Q: What does PBEsol give for BiP$_{6}$ in C2/m, #12?
A: The ⟨d⟩ from the P site to its 6 NNs is 2.603 Å.